formula	symmetry	case	theory	remark	diffusion activation energy at the equilibrium vacancy concentration, bulk Al reference [eV]
AlCV2	P63/mmc, no. 194	Ga diffusion via vacancies, substituting for Al, as a complex with a vacant Al site	r2SCAN meta-GGA	this method missed its lab check; diffusion in real samples may be far faster	3.74